Calculated properties

Within DFT (PBEsol), CsInCl4 [P42/nmc] (at 2 GPa) is found to have a lattice constant a of 6.843 Å, a lattice constant c of 8.275 Å, a density of 3.339 g/cm³, a mean distance to the nearest neighbour of 2.517 Å, a shortest distance from In to its first shell of neighbours of 2.347 Å and a longest distance from In to its first shell of neighbours of 2.347 Å.

ZrWN2 [P-3m1] was studied in PET-OMat-S (machine-learned potential), where its energy of formation equals -0.8 eV per atom.